BEEF-vdW run on Pt2Ni3Al5 (P4/mmm), (101) surface, 11.6 Å film finished: DOS within ~0.2 eV of EF = 0.428 states/eV per atom
mBEEF run on NiCu, (001)-cut slab, approximately 12 Å thick, with Ag on the outermost Cu sites finished: DOS within ~0.2 eV of EF = 0.815 states/eV per atom, spin polarization near EF = -58.74 %, maximum local spin moment = 0.753 Bohr magnetons
HSE06 run on Ru3RhAl4 (I4/mmm), (100) surface, 10.5 Å film (remark: doubtful) finished: DOS within ~0.2 eV of EF = 0.448 states/eV per atom
PBEsol run on Ir8Pd (I4/mmm, No. 139), (100)-oriented surface, t_film = 8.1 Å finished: DOS within ~0.2 eV of EF = 1.244 states/eV per atom
HSE06 run on HfB2, (10-11)-cut slab, approximately 15 Å thick, with Zr on the outermost Hf sites finished: DOS within ~0.2 eV of EF = 0.140 states/eV per atom
r²SCAN+rVV10 run on Ni2AgIn (P-3m1, No. 164), (10-10)-oriented surface, t_film = 14.6 Å finished: DOS within ~0.2 eV of EF = 0.659 states/eV per atom
TM run on WRu3 (I4/mmm), (100) surface, 3.8 Å film finished: DOS within ~0.2 eV of EF = 1.626 states/eV per atom
SG4 run on TaNb2C3 (P4/nmm, No. 129), (100)-oriented surface, t_film = 7.9 Å (remark: doubtful) finished: DOS within ~0.2 eV of EF = 0.425 states/eV per atom
PBEsol run on Zr2NbSi2 (P4/mbm, No. 127), (100)-oriented surface, t_film = 10.3 Å finished: DOS within ~0.2 eV of EF = 0.856 states/eV per atom
r²SCAN+SOC run on ScPd6Ga2 (C2/m), (010) surface, 9.0 Å film finished: DOS within ~0.2 eV of EF = 0.465 states/eV per atom
v2-sregTM run on K2N2Cl (C2/m, No. 12) finished: DOS within ~0.2 eV of EF = 0.522 states/eV per atom
r2SCAN run on Y2GeSb (Cmcm, No. 63) finished: DOS within ~0.2 eV of EF = 0.333 states/eV per atom
r2SCAN run on HfNb2Ge, (001)-cut slab, slab thickness of about 8 Å, indexed in the ordered cell, Nb atoms nearest the surface replaced with Ta finished: DOS within ~0.2 eV of EF = 0.856 states/eV per atom
AM05 run on MnFe4 (Fmmm, No. 69), (010)-oriented surface, t_film = 5.9 Å (remark: doubtful) finished: DOS within ~0.2 eV of EF = 1.223 states/eV per atom, spin polarization near EF = -10.15 %, maximum local spin moment = 2.581 Bohr magnetons
BEEF-vdW run on Sr2IrO3 (Immm, No. 71), (100)-oriented surface, t_film = 5.5 Å finished: DOS within ~0.2 eV of EF = 0.673 states/eV per atom
PBEsol run on La3PAs2 (Immm, No. 71), (001)-oriented surface, t_film = 6.4 Å finished: DOS within ~0.2 eV of EF = 0.575 states/eV per atom
HSE06 run on Ir2ZnGa (P4/mmm, No. 123), (110)-oriented surface, t_film = 8.5 Å finished: DOS within ~0.2 eV of EF = 0.340 states/eV per atom
GAM run on Ba5Ga (P4/mmm, No. 123) finished: DOS within ~0.2 eV of EF = 1.461 states/eV per atom
r2SCAN run on Fe3Ir (R-3m), (0001) surface, 5.1 Å film finished: DOS within ~0.2 eV of EF = 0.805 states/eV per atom, spin polarization near EF = -49.71 %, maximum local spin moment = 3.058 Bohr magnetons
PBEsol run on ZrPd2Cu (I4/mmm, No. 139), (100)-oriented surface, t_film = 3.9 Å (remark: doubtful) finished: DOS within ~0.2 eV of EF = 1.076 states/eV per atom
r2SCAN run on Pd3CuGa2 (Ibam, No. 72), (010)-oriented surface, t_film = 13.1 Å finished: DOS within ~0.2 eV of EF = 0.292 states/eV per atom
PBEsol run on Hf3Pt2NiAl3 (P-62m) finished: DOS within ~0.2 eV of EF = 0.286 states/eV per atom, Hill shear modulus = 82.85 GPa, E_Hill = 213.7 GPa, elastic stiffness coefficient c11 = 275.8 GPa, elastic stiffness coefficient c12 = 102.0 GPa, elastic stiffness coefficient c13 = 137.8 GPa
HSE06 run on Ta8Pd, (100)-cut slab, approximately 10 Å thick, with Nb on the outermost Ta sites finished: DOS within ~0.2 eV of EF = 0.719 states/eV per atom
optB88-vdW run on Ti2Nb2C3N (R-3m, No. 166) finished: DOS within ~0.2 eV of EF = 0.347 states/eV per atom